* SrMgAg₂Zn₂ in #164: r²SCAN incompressibility 54 GPa
* KYbSe₂ in #166: r2SCAN+rVV10 incompressibility 40 GPa